{"formula": "hexagonal Hg3Ti6N4", "sg": "P63/mmc, hexagonal", "xc": "DFT (r2SCAN)", "formation energy [eV per atom]": -1.29}
{"formula": "trigonal Mg2CdF6", "sg": "P-31m, trigonal", "xc": "DFT (PBEsol)", "formation energy [eV per atom]": -3.06}
{"formula": "tetragonal K2Zr2W13Bi2", "sg": "P4/nmm, tetragonal", "xc": "r2SCAN+rVV10", "formation energy [eV per atom]": -0.04}
{"formula": "InGaO3", "sg": "R3m", "xc": "DFT (r2SCAN)", "formation energy [eV per atom]": -1.96}
{"formula": "K8Bi3Pa5O24", "sg": "P4/m", "xc": "DFT (r2SCAN)", "formation energy [eV per atom]": -2.60}
{"formula": "Cu2HgSiTe3S", "sg": "Cm", "xc": "HSE06+D3", "formation energy [eV per atom]": -0.23}
{"formula": "monoclinic Ca5Al4Ge4V2O24", "sg": "C2, monoclinic", "case": "no spin", "xc": "hybrid DFT (HSE06)", "formation energy [eV per atom]": -2.60}
{"formula": "HgCdZn(SH)S2Cl", "sg": "P-1", "xc": "HSE06+D3", "formation energy [eV per atom]": -0.64}